Simulation summary

Formula	System	Theory	Remark	Result
isolated slab with 6 metal-atom layers built from bulk P21/c HfO2 in the (100) orientation	each face with 2 extra O in peroxide form per 27 Å² surface cell	one-shot HSE06 on r2SCAN+rVV10 orbitals and geometries	not checked against measurements	surface formation energy (mean of both faces, relative to the crystal and free O2 at 0 K) 2.3 J m⁻²; relative energy ΔE taking the bulk m-phase (P21/c) and isolated O2 at 0 K as zero 655.2 meV per cation; reaction energy per O added to the bare film as a peroxide from O2 (negative if favourable) 0.416 eV; change in ionization potential relative to the bare film (from the bulk VBM, averaged over both surfaces) 1.42 eV
a free-standing (101) film of 12 cation layers cut from polar orthorhombic (Pca21) ZrO2	polar axis c, with 3 H2O taken up on each face and 1 × (H⁺ taken off on the positive face and H⁺ added on the negative face) per 37 Å² cell	r2SCAN on r2SCAN+rVV10 geometries	not checked against measurements	surface formation energy (mean of both faces, relative to the crystal and free H2O at 0 K) -0.1 J m⁻²; relative energy ΔE taking the bulk m-phase (P21/c) and isolated H2O at 0 K as zero 21.5 meV per cation; total energy of the corresponding bulk phase relative to the bulk m-phase (P21/c) 50.0 meV per cation
unsupported (101) nanosheet comprising 8 cationic layers of orthorhombic Pca21-Hf0.5Zr0.5O2	polarized along c, alternating planes of hafnium and zirconium, ion pairs added at 1 per 37 Å², F⁻ on the positive face and H⁺ on the negative face	PBEsol on r2SCAN+rVV10 geometries	not checked against measurements	surface formation energy (mean of both faces, relative to the crystal and free HF at 0 K) 1.1 J m⁻²; relative energy ΔE taking the bulk m-phase (P21/c) and isolated HF at 0 K as zero 370.3 meV per cation; total energy of the corresponding bulk phase relative to the bulk m-phase (P21/c) 55.2 meV per cation; E_ads per charge pair put on the faces of the bare film by taking up HF (negative if favourable) -3.373 eV